Simulation summary

DFT-r2SCAN gives a neutral Ga antisite on the In site (site 2 of 2) in In3GaN4 in R-3m (simulation box of 32 atoms) a mean radial displacement of the defect's first coordination shell (positive outward) of -0.084 Å and a maximum host-atom displacement of 0.085 Å.
DFT-r2SCAN predicts that a (100)-oriented surface of CsGdTe4 in P4/nbm (6.8 Å slab) has a conduction band minimum below the vacuum level of 3.80 eV.
DFT-PBEsol gives a (001)-oriented surface of NbMn4P2 in P4_2/mnm (9.0 Å slab) a surface energy of 3.04 J m-2.
DFT-r2SCAN gives a sheet of Sn2Te2Se in R-3m (1 monolayer) (remark: doubtful: it includes the strain energy of another functional's geometry) a formation energy of -0.27 eV/atom.
EAM (force field) predicts that Ni3Pt5Pd6Al2 in C2 has a bulk elastic modulus of 217 GPa.
DFT-r2SCAN gives a neutral As-on-Ga antisite (site 2 of 4) in Ga8AsSb7 in P2 (32-atom cell) a mean radial displacement of the defect's first coordination shell (positive outward) of 0.127 Å and a maximum host-atom displacement of 0.128 Å.
vdW-DF-cx predicts that a (10-10)-oriented surface of La6IrSn2 in P-62m (14.7 Å slab) has an electron work function of 1.77 eV.
DFT-PBEsol predicts that the (100) surface of FeRhNi2 in I4/mmm (3.6 Å film) has a surface energy of 2.59 J m-2.
SCAN+rVV10 predicts that Sr at the Sc position (site 1 of 3) in Sc3GaAl4N8 in Cm (1 out of 6) (remark: doubtful: it includes the strain energy of another functional's geometry) has a substitution energy E_sub of 5.06 eV.
DFT-HSE06 gives Sn at the Al position in Sc3RhAl3Si2 in P-62m (1 out of 9) a D(E) averaged from about 0.4 eV below to about 0.4 eV above EF of 0.284 states/eV per atom.
PET-OMat-S (machine-learned potential) gives a (100)-oriented surface of CaPdBi in Pnma (14.8 Å slab) a surface energy of 0.67 J m-2.
DFT-r2SCAN gives a (101)-oriented surface of NiAuSn4 in P4/mmm (7.4 Å slab) a nearest-neighbor distance averaged over all atoms of 2.714 Å, a z_max − z_min of the slab's atomic positions of 5.679 Å and a shortest interatomic contact of 2.607 Å.
r2SCANh predicts that a neutral S monovacancy (site 1 of 5) in Sn2Pt2S5Se3 in P3m1 (simulation box of 36 atoms) has a calculated largest gap near EF of 1.213 eV and a calculated gap between the highest occupied and lowest unoccupied levels of 1.213 eV.
DFT-HSE06 gives a neutral Ni antisite on the Fe site in Fe3PtNi4 in R-3m (32-site supercell, all Δμ = 0 relative to the elemental phases) (remark: doubtful: it includes the strain energy of another functional's geometry) a defect formation enthalpy ΔHf of -0.55 eV.
DFT-HSE06 predicts that Sc4Sb3AsO12 in R3m has a me* of 0.66 m_e.
DFT-r2SCAN predicts that Fe3Si4 in C2/m has a length of lattice vector a of 11.04 Å, a unit cell dimension b of 3.696 Å, a c lattice constant of 4.683 Å, a ρ_calc of 5.069 g/cm3, a nearest-neighbor distance averaged over all atoms of 2.354 Å and a conventional unit-cell parameter β of 106.4 °.
HISS gives the (110) surface of FeRhCoGa in F-43m (8.2 Å film) a calculated band gap Eg of 0.00 eV.
r2SCAN+D3(BJ) predicts that CdZn2S2Te in P3m1 has a direction-averaged hole mass mh (harmonic mean) of 0.286 m_e.
DFT-r2SCAN predicts that a neutral interstitial H atom in Co6ZrSi4 in P-6m2 (simulation box of 33 atoms) has a D(E) averaged from about 0.4 eV below to about 0.4 eV above EF of 0.589 states/eV per atom.
BEEF-vdW gives a (001) film of LaZn2In (thickness: approx. 8 Å, indexing: ordered cell, substitution: Al for outermost In) a calculated band gap Eg of 0.00 eV.
MACE-MPA-0 (machine-learned potential) predicts that Fe at the Ni position (4-fold site) in Ca2CoNi3As4 in C222 (1 out of 9) has a substitution energy E_sub of 0.39 eV.
DFT-PBEsol gives a neutral Zr antisite on the Pd site in ZrCo4Pd in F-43m (24-site supercell, all Δμ = 0 relative to the elemental phases) a defect formation enthalpy ΔHf of -0.81 eV.
DFT-PBEsol gives a sheet of InSbO3 a valence band maximum below the vacuum level of 5.51 eV.
DFT-r2SCAN predicts that a neutral Ga antisite on the La site in LaCoGa6 in P4/mmm (simulation box of 32 atoms) has a D(E) averaged from about 0.4 eV below to about 0.4 eV above EF of 0.455 states/eV per atom.
DFT-r2SCAN gives the (001) surface of YFe4Sn6 in I-42m (4.7 Å film) a nearest-neighbor distance averaged over all atoms of 2.693 Å, a z_max − z_min of the slab's atomic positions of 3.771 Å and a shortest interatomic contact of 2.360 Å.
DFT-PBEsol gives a neutral Pd-on-Y antisite in Y2PdGe2 in P4/mbm (30-atom cell, from the pure elements) a defect formation enthalpy ΔHf of 1.85 eV.
HSEsol+SOC predicts that MgZnSe2 in Cm has a calculated largest gap near EF of 2.662 eV and a calculated gap between the highest occupied and lowest unoccupied levels of 2.662 eV.
MACE-MPA-0 (machine-learned potential) predicts that a (110)-oriented surface of Hf2CrRh in P4/mmm (4.5 Å slab) has a surface energy of 1.74 J m-2.
DFT-HSE06 gives La at the Ca position in BaCaMg in C2/m (1 out of 12) a substitution energy E_sub of 0.42 eV.
DFT (LDA) predicts that In3Ga3Al2Sb8 in Cm has a calculated gap between the highest occupied and lowest unoccupied levels of 0.000 eV.
r2SCAN+SOC gives Cl at the S position (next to 1 Cu and 3 In) in CuInS2 in R3m (1 out of 14) a substitution energy E_sub of 1.14 eV.
Hartree-Fock gives Bi at the Sb position (site 1 of 2) in Al5As3Sb2 in Cm (1 out of 6) a calculated largest gap near EF of 6.484 eV and a calculated gap between the highest occupied and lowest unoccupied levels of 6.484 eV.